First-principles data

Compound, Symmetry, System, Method, Remark, Result
SnAgAu₂, R3m, -, HSE06, -, density of states within about 0.2 eV of the Fermi level 0.261 states/eV per atom
RbCuCrTe2, I-4m2, -, r²SCAN, -, density of states within about 0.2 eV of the Fermi level 0.397 states/eV per atom; spin polarisation near the Fermi level 100 %
Pd₅SrGe₂, Immm, -, rSCAN, -, density of states within about 0.2 eV of the Fermi level 0.406 states/eV per atom
orthorhombic Cu₂GeSe₃, -, "+2.25% uniaxial strain along [010], other dimensions held", r²SCAN, -, "density of states within about 0.2 eV of the Fermi level 0.127 states/eV per atom; energy relative to the unstrained cell 3.621 meV/atom; uniaxial stress, positive in tension 2.523 GPa"
CoY₃Te, P2₁/m, +3% shear strain between [010] and [100], GGA-PBEsol, -, density of states within about 0.2 eV of the Fermi level 0.818 states/eV per atom; energy relative to the unstrained cell 2.880 meV/atom; shear stress 1.234 GPa
CuNi₄La₂Si₃, P-4m2, -, GGA-PBEsol, -, density of states within about 0.2 eV of the Fermi level 0.707 states/eV per atom
ordered TiIn₀.₈Ga₀.₂, P4/mmm, -, LDA, -, density of states within about 0.2 eV of the Fermi level 0.871 states/eV per atom
Cu2SnTe3, Imm2, -, v2-sregTM, -, density of states within about 0.2 eV of the Fermi level 0.103 states/eV per atom
Fe5Al3, Cmmm, -, PBEsol+SOC, -, "density of states within about 0.2 eV of the Fermi level 0.972 states/eV per atom; largest spin moment on one atom 2.006 μB; largest orbital moment on one atom, in size 0.039 μB"
hexagonal SnPt, -, +2.25% biaxial strain in the (11-20) plane, MS2, -, density of states within about 0.2 eV of the Fermi level 0.391 states/eV per atom; mean Fermi velocity 9.155 10⁵ m/s
BaMgCu5P2, P4/mmm, on the lattice of BaMgNi5P2, GGA-PBEsol, doubtful, density of states within about 0.2 eV of the Fermi level 0.256 states/eV per atom
Au₃PdSr₄, Pmm2, -, TM, -, density of states within about 0.2 eV of the Fermi level 0.497 states/eV per atom
FeSc₂C₂, C2/m, -, AM05, -, density of states within about 0.2 eV of the Fermi level 0.608 states/eV per atom; spin polarisation near the Fermi level 17.42 %; largest spin moment on one atom 0.597 μB
BiNiBaO₆, P312, -, r²SCAN, -, density of states within about 0.2 eV of the Fermi level 0.839 states/eV per atom; spin polarisation near the Fermi level -97.41 %; largest spin moment on one atom 0.130 μB
ZnAu₂Sc₃, P4/mmm, -, rev-vdW-DF2, -, density of states within about 0.2 eV of the Fermi level 0.785 states/eV per atom
Al₇CaSr₂, P-4m2, -, r²SCAN, doubtful, density of states within about 0.2 eV of the Fermi level 0.314 states/eV per atom
Hf6CoGa2, P-62m, at 8 GPa, rMS-RPBEl, -, density of states within about 0.2 eV of the Fermi level 1.049 states/eV per atom
Ag₂Pd₃, P4/mmm, +1% biaxial strain in the (001) plane, GGA-PBEsol, -, "density of states within about 0.2 eV of the Fermi level 0.845 states/eV per atom; energy relative to the unstrained cell 1.457 meV/atom; mean in-plane stress, positive in tension 1.264 GPa"
Pd₃Al, Pm-3m, -, HSE06, -, density of states within about 0.2 eV of the Fermi level 0.444 states/eV per atom; mean Fermi velocity 5.783 10⁵ m/s
Cd₃V, Pm-3m, -1.5% uniaxial strain along [110], LDA, "not the ground state; doubtful: the cells may be in different spin or electronic states, so their differences needn't come from the stated change", density of states within about 0.2 eV of the Fermi level 0.752 states/eV per atom; mean Fermi velocity 2.701 10⁵ m/s; largest spin moment on one atom 0.000 μB
SnU, R-3m, -, GGA-PBEsol, -, density of states within about 0.2 eV of the Fermi level 2.190 states/eV per atom; mean Fermi velocity 2.371 10⁵ m/s; spin polarisation near the Fermi level 56.33 %; largest spin moment on one atom 1.742 μB
NbPt3, Pm-3m, -0.75% uniaxial strain along [001], r2SCAN+SOC, -, "density of states within about 0.2 eV of the Fermi level 1.296 states/eV per atom; mean Fermi velocity 2.362 10⁵ m/s; energy relative to the unstrained cell 0.503 meV/atom; uniaxial stress, positive in tension -1.398 GPa"
AgAu₈, I4/mmm, -, SCAN+rVV10, -, density of states within about 0.2 eV of the Fermi level 0.245 states/eV per atom
Co₂Fe₂Mn₃, R3m, -, LDA, -, density of states within about 0.2 eV of the Fermi level 1.499 states/eV per atom
Al₂HgNi₃, P4/mmm, on the lattice of Ni3ZnAl2, SG4, -, density of states within about 0.2 eV of the Fermi level 0.429 states/eV per atom
Zn₂Ni₄Sc₃, C2/m, -, r2SCAN+rVV10, -, density of states within about 0.2 eV of the Fermi level 0.535 states/eV per atom
Ni₂TiSi₆, Immm, +2% biaxial strain in the (010) plane, r²SCAN, -, "density of states within about 0.2 eV of the Fermi level 0.447 states/eV per atom; energy relative to the unstrained cell 5.742 meV/atom; mean in-plane stress, positive in tension 2.975 GPa"
BiCdBaNa, P4/nmm, -, GGA-PBEsol, -, density of states within about 0.2 eV of the Fermi level 0.343 states/eV per atom
Au₃Zr₅, P4/mmm, -, LDA, -, density of states within about 0.2 eV of the Fermi level 0.767 states/eV per atom
IrCr₃, Pm-3n, -, MS2, -, density of states within about 0.2 eV of the Fermi level 1.352 states/eV per atom
GaRuMg₂, P6₃/mmc, -, r²SCAN, -, density of states within about 0.2 eV of the Fermi level 0.498 states/eV per atom
Hf₃Zr₃GeSi₂, P-62m, -, r²SCAN, -, density of states within about 0.2 eV of the Fermi level 0.481 states/eV per atom